First-principles data

DFT-LDA gives (Sc, N)-codoped rock-salt MgO (1 Sc replacing Mg, 1 N replacing O, 16 formula units) (lowest-energy configuration found, zero stress, SG I4mm, pseudocubic a ≤ b ≤ c, single-domain, 0 K, strain held fixed) (remark: not checked against measurements; r2SCAN+rVV10 misses the rise in permittivity seen in real (Be,Mg)O films) a large-signal ε$_r$ (E ∥ c, ±1 MV/cm) of 10.9, a P$_{ind}$ along c (E = 1 MV/cm) of 0.88 μC/cm² and an energy storage density at 1 MV/cm along c of 0.44 J/cm³. r²SCAN+rVV10 with PBEsol's Born charges and ε∞ predicts that halite-structure MgO with 2 Ge and 2 vacancies on the Mg sublattice per 16 formula units (lowest-energy configuration found, zero stress, SG P4mm, pseudocubic a ≤ b ≤ c, single-domain, 0 K, strain held fixed) (remark: not checked against measurements; functionals disagree on whether it's polar; seems to include a switch that may be irreversible; the cell is polar, so this may be a frozen ferroelectric's response; r2SCAN+rVV10 misses the rise in permittivity seen in real (Be,Mg)O films) has an effective dielectric constant along the a axis over a ±1 MV/cm field range of 64.0, a field-induced polarization along a at 1 MV/cm (stiffer sense) of 3.40 μC/cm², an energy storage density (ESD) at 1 MV/cm in the stiffer of the ±a directions of 1.58 J/cm³, an induced polarization along the a axis at 1 MV/cm for the softer field polarity of 7.76 μC/cm² and an energy storage density at 1 MV/cm along the a axis, in the softer sense of 1.25 J/cm³. GGA-PBEsol predicts that anatase TiO2 with 1 Gd for Ti and 1 interstitial H in 16 formula units (lowest arrangement found, stress-free, space group Pm, the ideal anatase cell's axes a ≤ b, single domain at 0 K and fixed strain) (remark: the same calculation in r2SCAN+rVV10 missed its lab check; functionals disagree on whether it's polar) has an effective dielectric constant along the a axis over a ±1 MV/cm field range of 60.2, a field-induced polarization along a at 1 MV/cm of 5.24 μC/cm² and a W$_{st}$ (1 MV/cm, E ∥ a) of 2.56 J/cm³. GGA-PBEsol predicts that a perovskite SrZrO$_3$ supercell of 8 formula units with 2 Sr replaced by Y and another 1 Sr removed (minimum-energy configuration among those sampled, fully optimized, Pm symmetry, a ≤ b ≤ c in pseudocubic notation, monodomain, clamped-cell response at 0 K) (remark: not checked against measurements; the cell is polar, so this may be a frozen ferroelectric's response) has an effective dielectric constant along the a axis over a ±1 MV/cm field range of 33.8, a field-induced polarization along a at 1 MV/cm (stiffer sense) of 2.86 μC/cm², an energy storage density (ESD) at 1 MV/cm in the stiffer of the ±a directions of 1.42 J/cm³, an induced polarization along the a axis at 1 MV/cm for the softer field polarity of 2.94 μC/cm² and an energy storage density at 1 MV/cm along the a axis, in the softer sense of 1.48 J/cm³.